Crystal	System	Theory	Remark	Result
amorphous multicomponent oxide with In, Ga and Zn cations in a mole ratio of 1:1:4	O atom (neighbours Zn at 1.89 Å (which has 4 O), Zn at 1.99 Å (4 O), Zn at 2.03 Å (4 O), Zn at 2.08 Å (4 O)), undefected host, quenched structure no. 4, broadening width 1 eV, energies corrected to reproduce the experimental peak in ZnO	LAK with a full core hole on r2SCAN geometries	not checked against measurements; a learned potential made the glass	maximum cross-section σ_max of the 1st of 2 O K-edge absorption peaks 1.10 Mb; absolute height of the 2nd of 2 peaks in the oxygen K-edge absorption spectrum 0.52 Mb
InGaZnO4 with an amorphous structure	O atom (neighbours Ga at 1.85 Å (which has 4 O), Zn at 1.96 Å (4 O), Zn at 2.03 Å (4 O), In at 2.35 Å (6 O)), undefected host, quenched structure no. 3, broadening width 1 eV, energies corrected to reproduce the experimental peak in ZnO	r2SCAN with half a core hole	not checked against measurements; a learned potential made the glass	maximum cross-section σ_max of the 1st of 3 O K-edge absorption peaks 0.95 Mb; absolute height of the 2nd of 3 peaks in the oxygen K-edge absorption spectrum 1.33 Mb; peak absorption cross section σ_peak at the oxygen K edge (3rd peak out of 3) 0.39 Mb
amorphous multicomponent oxide with In, Ga and Zn cations in a mole ratio of 4:2:3	O atom (neighbours In at 2.11 Å (which has 5 O), In at 2.14 Å (6 O), In at 2.18 Å (5 O); 2.56 Å from the defect) at an O vacancy (charge +2; the missing O was bonded to 1 In, 2 Ga and 1 Zn; nearest metals In at 2.2 Å, Ga at 2.2 Å, Ga at 2.4 Å, Zn at 3.1 Å and Ga at 3.2 Å), smeared by 1 eV, energy axis anchored to the peak position measured for ZnO	r2SCAN with a full core hole	not checked against measurements; a learned potential made the glass; the structure isn't a minimum in HSE06	maximum cross-section σ_max of the 1st of 2 O K-edge absorption peaks 1.23 Mb; absolute height of the 2nd of 2 peaks in the oxygen K-edge absorption spectrum 0.80 Mb
amorphous multicomponent oxide with In, Ga and Zn cations in a mole ratio of 5:1:3	O atom (of a hydroxyl; neighbours Zn at 2.01 Å (which has 4 O), In at 2.17 Å (5 O), In at 2.30 Å (6 O); H at 1.002 Å; 1.0 Å from the defect) at interstitial H (charge +1; as a hydroxyl; nearest metals Zn at 2.2 Å, Ga at 2.5 Å, In at 2.7 Å, In at 2.7 Å and In at 2.7 Å), smeared by 1 eV, energy axis anchored to the peak position measured for ZnO	LAK with a full core hole on r2SCAN geometries	not checked against measurements; a learned potential made the glass; the structure isn't a minimum in HSE06	maximum cross-section σ_max of the 1st of 2 O K-edge absorption peaks 0.92 Mb; absolute height of the 2nd of 2 peaks in the oxygen K-edge absorption spectrum 1.47 Mb
amorphous In-Zn-O with In:Zn = 1:1	O atom (neighbours Zn at 1.94 Å (which has 4 O), In at 2.09 Å (5 O), In at 2.24 Å (6 O), Zn at 2.27 Å (4 O); 1.68 Å from the defect) at an O vacancy (charge +2; the missing O was bonded to 1 In and 3 Zn; nearest metals Zn at 1.9 Å, In at 2.1 Å, Zn at 2.2 Å, Zn at 3.1 Å and Zn at 3.2 Å), smeared by 1 eV, energy axis anchored to the peak position measured for ZnO	LAK with a full core hole on r2SCAN geometries	not checked against measurements; a learned potential made the glass	maximum cross-section σ_max of the 1st of 4 O K-edge absorption peaks 0.99 Mb; absolute height of the 2nd of 4 peaks in the oxygen K-edge absorption spectrum 0.59 Mb; peak absorption cross section σ_peak at the oxygen K edge (3rd peak out of 4) 0.65 Mb; O K-edge XAS peak cross-section (peak 4 of 4) 0.52 Mb
amorphous multicomponent oxide with In, Ga and Zn cations in a mole ratio of 1:1:2	O atom (neighbours Ga at 1.86 Å (which has 4 O), In at 2.08 Å (5 O), In at 2.09 Å (5 O)), undefected host, quenched structure no. 3, broadening width 1 eV, energies corrected to reproduce the experimental peak in ZnO	r2SCAN with a full core hole	not checked against measurements; a learned potential made the glass	maximum cross-section σ_max of the 1st of 2 O K-edge absorption peaks 1.21 Mb; absolute height of the 2nd of 2 peaks in the oxygen K-edge absorption spectrum 0.94 Mb
amorphous In-Ga-Zn oxide (In:Ga:Zn = 2:1:1)	O atom (neighbours Ga at 1.89 Å (which has 5 O), Ga at 1.94 Å (5 O), In at 2.05 Å (6 O)), defect-free, quenched sample 4, 1 eV broadening, energy scale calibrated to ZnO's measured peak	r2SCAN with half a core hole	not checked against measurements; a learned potential made the glass	maximum cross-section σ_max of the 1st of 3 O K-edge absorption peaks 0.97 Mb; absolute height of the 2nd of 3 peaks in the oxygen K-edge absorption spectrum 1.00 Mb; peak absorption cross section σ_peak at the oxygen K edge (3rd peak out of 3) 0.57 Mb
amorphous multicomponent oxide with In, Ga and Zn cations in a mole ratio of 10:1:1	O atom (of a hydroxyl; neighbours Zn at 2.08 Å (which has 4 O), In at 2.18 Å (5 O), In at 2.35 Å (6 O); H at 0.985 Å; 0.99 Å from the defect) at interstitial H (charge +1; as a hydroxyl; nearest metals In at 2.5 Å, In at 2.7 Å, Zn at 2.7 Å, In at 2.9 Å and In at 3.1 Å), smeared by 1 eV, energy axis anchored to the peak position measured for ZnO	r2SCAN with half a core hole	not checked against measurements; a learned potential made the glass	maximum cross-section σ_max of the 1st of 2 O K-edge absorption peaks 1.27 Mb; absolute height of the 2nd of 2 peaks in the oxygen K-edge absorption spectrum 1.03 Mb
amorphous In-Ga-Zn oxide (In:Ga:Zn = 5:1:6)	O atom (neighbours Zn at 1.98 Å (which has 5 O), Zn at 1.99 Å (5 O), Zn at 2.00 Å (5 O), In at 2.12 Å (5 O)), defect-free, quenched sample 4, 1 eV broadening, energy scale calibrated to ZnO's measured peak	r2SCAN with half a core hole	not checked against measurements; a learned potential made the glass	maximum cross-section σ_max of the 1st of 5 O K-edge absorption peaks 1.43 Mb; absolute height of the 2nd of 5 peaks in the oxygen K-edge absorption spectrum 0.52 Mb; peak absorption cross section σ_peak at the oxygen K edge (3rd peak out of 5) 0.53 Mb; O K-edge XAS peak cross-section (peak 4 of 5) 0.56 Mb; O K-edge XAS peak cross-section (peak 5 of 5) 0.57 Mb
amorphous multicomponent oxide with In, Ga and Zn cations in a mole ratio of 3:1:2	O atom (neighbours Ga at 1.83 Å (which has 4 O), Ga at 2.02 Å (4 O), Zn at 2.12 Å (4 O), In at 2.14 Å (5 O); 1.69 Å from the defect) at an O vacancy (charge +2; the missing O was bonded to 1 In, 1 Ga and 2 Zn; nearest metals Ga at 1.9 Å, In at 2.4 Å, Zn at 2.4 Å, Zn at 2.9 Å and Zn at 3.0 Å), smeared by 1 eV, energy axis anchored to the peak position measured for ZnO	LAK with a full core hole on r2SCAN geometries	not checked against measurements; a learned potential made the glass; includes a lasting rearrangement of the glass	maximum cross-section σ_max of the 1st of 4 O K-edge absorption peaks 1.05 Mb; absolute height of the 2nd of 4 peaks in the oxygen K-edge absorption spectrum 1.04 Mb; peak absorption cross section σ_peak at the oxygen K edge (3rd peak out of 4) 0.82 Mb; O K-edge XAS peak cross-section (peak 4 of 4) 0.38 Mb
In2O3 with an amorphous structure	O atom (neighbours In at 2.10 Å (which has 5 O), In at 2.12 Å (5 O), In at 2.30 Å (6 O), In at 2.30 Å (6 O)), undefected host, quenched structure no. 4, broadening width 1 eV, energies corrected to reproduce the experimental peak in ZnO	LAK with a full core hole on r2SCAN geometries	not checked against measurements; a learned potential made the glass	maximum cross-section σ_max of the 1st of 3 O K-edge absorption peaks 1.17 Mb; absolute height of the 2nd of 3 peaks in the oxygen K-edge absorption spectrum 0.70 Mb; peak absorption cross section σ_peak at the oxygen K edge (3rd peak out of 3) 0.38 Mb
amorphous multicomponent oxide with In, Ga and Zn cations in a mole ratio of 1:3:6	O atom (neighbours Ga at 1.84 Å (which has 4 O), Ga at 1.87 Å (4 O), In at 2.09 Å (5 O)), undefected host, quenched structure no. 2, broadening width 1 eV, energies corrected to reproduce the experimental peak in ZnO	r2SCAN with half a core hole	not checked against measurements; a learned potential made the glass	maximum cross-section σ_max of the 1st of 3 O K-edge absorption peaks 0.78 Mb; absolute height of the 2nd of 3 peaks in the oxygen K-edge absorption spectrum 1.44 Mb; peak absorption cross section σ_peak at the oxygen K edge (3rd peak out of 3) 0.39 Mb
Ga2O3 with an amorphous structure	O atom (neighbours Ga at 1.92 Å (which has 5 O), Ga at 1.96 Å (3 O), Ga at 2.03 Å (5 O), Ga at 2.10 Å (5 O); 3.53 Å from the defect) at an O vacancy (charge 0; the missing O was bonded to 3 Ga; nearest metals Ga at 1.2 Å, Ga at 1.9 Å, Ga at 2.5 Å, Ga at 3.3 Å and Ga at 3.4 Å), smeared by 1 eV, energy axis anchored to the peak position measured for ZnO	r2SCAN with a full core hole	not checked against measurements; a learned potential made the glass; includes a lasting rearrangement of the glass	maximum cross-section σ_max of the 1st of 6 O K-edge absorption peaks 1.17 Mb; absolute height of the 2nd of 6 peaks in the oxygen K-edge absorption spectrum 0.77 Mb; peak absorption cross section σ_peak at the oxygen K edge (3rd peak out of 6) 0.74 Mb; O K-edge XAS peak cross-section (peak 4 of 6) 0.94 Mb; O K-edge XAS peak cross-section (peak 5 of 6) 0.41 Mb; O K-edge XAS peak cross-section (peak 6 of 6) 0.42 Mb
amorphous In-Ga-O with In:Ga = 3:1	O atom (neighbours In at 2.13 Å (which has 7 O), In at 2.14 Å (5 O), In at 2.16 Å (6 O), In at 2.32 Å (6 O)), undefected host, quenched structure no. 1, broadening width 1 eV, energies corrected to reproduce the experimental peak in ZnO	LAK with a full core hole on r2SCAN geometries	not checked against measurements; a learned potential made the glass	maximum cross-section σ_max of the 1st of 3 O K-edge absorption peaks 0.97 Mb; absolute height of the 2nd of 3 peaks in the oxygen K-edge absorption spectrum 0.75 Mb; peak absorption cross section σ_peak at the oxygen K edge (3rd peak out of 3) 0.93 Mb
amorphous multicomponent oxide with In, Ga and Zn cations in a mole ratio of 2:1:2	O atom (neighbours Zn at 1.98 Å (which has 4 O), In at 2.04 Å (4 O), In at 2.16 Å (5 O), Zn at 2.17 Å (5 O)), quench 1, defect-free, rearranged to lower energy, 1 eV broadening, energies calibrated to expt. ZnO peak	r2SCAN with half a core hole	not checked against measurements; a learned potential made the glass	maximum cross-section σ_max of the 1st of 2 O K-edge absorption peaks 0.87 Mb; absolute height of the 2nd of 2 peaks in the oxygen K-edge absorption spectrum 1.13 Mb
amorphous multicomponent oxide with In, Ga and Zn cations in a mole ratio of 1:2:1	O atom (neighbours Ga at 1.92 Å (which has 5 O), Zn at 1.92 Å (4 O), Zn at 1.95 Å (4 O), In at 2.41 Å (6 O)), undefected host, quenched structure no. 4, broadening width 1 eV, energies corrected to reproduce the experimental peak in ZnO	r2SCAN with half a core hole	not checked against measurements; a learned potential made the glass	maximum cross-section σ_max of the 1st of 3 O K-edge absorption peaks 1.00 Mb; absolute height of the 2nd of 3 peaks in the oxygen K-edge absorption spectrum 0.85 Mb; peak absorption cross section σ_peak at the oxygen K edge (3rd peak out of 3) 0.99 Mb
amorphous In-Zn-O with In:Zn = 1:3	O atom (neighbours Zn at 1.97 Å (which has 4 O), Zn at 1.99 Å (4 O), Zn at 1.99 Å (4 O), In at 2.16 Å (5 O)), undefected host, quenched structure no. 1, broadening width 1 eV, energies corrected to reproduce the experimental peak in ZnO	LAK with a full core hole on r2SCAN geometries	not checked against measurements; a learned potential made the glass	maximum cross-section σ_max of the 1st of 5 O K-edge absorption peaks 0.94 Mb; absolute height of the 2nd of 5 peaks in the oxygen K-edge absorption spectrum 1.13 Mb; peak absorption cross section σ_peak at the oxygen K edge (3rd peak out of 5) 0.62 Mb; O K-edge XAS peak cross-section (peak 4 of 5) 0.52 Mb; O K-edge XAS peak cross-section (peak 5 of 5) 0.36 Mb
amorphous multicomponent oxide with In, Ga and Zn cations in a mole ratio of 4:1:1	O atom (of a hydroxyl; neighbours Ga at 2.00 Å (which has 6 O), In at 2.18 Å (6 O), In at 2.51 Å (6 O); H at 0.993 Å; 0.99 Å from the defect) at interstitial H (charge +1; as a hydroxyl; nearest metals Ga at 2.4 Å, In at 2.6 Å, In at 2.6 Å, In at 2.9 Å and Ga at 3.2 Å), smeared by 1 eV, energy axis anchored to the peak position measured for ZnO	r2SCAN with a full core hole	not checked against measurements; a learned potential made the glass	maximum cross-section σ_max of the 1st of 3 O K-edge absorption peaks 1.04 Mb; absolute height of the 2nd of 3 peaks in the oxygen K-edge absorption spectrum 1.12 Mb; peak absorption cross section σ_peak at the oxygen K edge (3rd peak out of 3) 0.36 Mb
amorphous In-Ga-Zn oxide (In:Ga:Zn = 1:3:2)	O atom (neighbours Ga at 1.85 Å (which has 4 O), In at 2.14 Å (4 O), Zn at 2.14 Å (4 O), Zn at 2.16 Å (5 O); 2.4 Å from the defect) at an O vacancy (charge +2; the missing O was bonded to 1 In, 1 Ga and 2 Zn; nearest metals In at 2.4 Å, Zn at 2.5 Å, Zn at 2.8 Å, Ga at 3.0 Å and Ga at 3.3 Å), 1 eV broadening, energy scale calibrated to ZnO's measured peak	r2SCAN with half a core hole	not checked against measurements; a learned potential made the glass	maximum cross-section σ_max of the 1st of 4 O K-edge absorption peaks 1.20 Mb; absolute height of the 2nd of 4 peaks in the oxygen K-edge absorption spectrum 1.17 Mb; peak absorption cross section σ_peak at the oxygen K edge (3rd peak out of 4) 0.54 Mb; O K-edge XAS peak cross-section (peak 4 of 4) 0.42 Mb
amorphous In-Ga-Zn oxide (In:Ga:Zn = 2:2:1)	O atom (neighbours In at 2.09 Å (which has 6 O), In at 2.14 Å (6 O), In at 2.15 Å (5 O), Zn at 2.15 Å (5 O)), defect-free, quenched sample 2, 1 eV broadening, energy scale calibrated to ZnO's measured peak	r2SCAN with half a core hole	not checked against measurements; a learned potential made the glass	maximum cross-section σ_max of the 1st of 2 O K-edge absorption peaks 1.36 Mb; absolute height of the 2nd of 2 peaks in the oxygen K-edge absorption spectrum 1.05 Mb
amorphous multicomponent oxide with In, Ga and Zn cations in a mole ratio of 3:1:1	O atom (neighbours Ga at 1.88 Å (which has 4 O), In at 2.13 Å (5 O), In at 2.20 Å (5 O), In at 2.59 Å (4 O); 2.74 Å from the defect) at an O vacancy (charge 0; the missing O was bonded to 2 In and 1 Zn; nearest metals In at 2.0 Å, Zn at 2.1 Å, In at 2.6 Å, In at 2.7 Å and Ga at 3.4 Å), smeared by 1 eV, energy axis anchored to the peak position measured for ZnO	r2SCAN with half a core hole	not checked against measurements; a learned potential made the glass; it may ionize in a larger cell	maximum cross-section σ_max of the 1st of 3 O K-edge absorption peaks 1.18 Mb; absolute height of the 2nd of 3 peaks in the oxygen K-edge absorption spectrum 0.92 Mb; peak absorption cross section σ_peak at the oxygen K edge (3rd peak out of 3) 0.39 Mb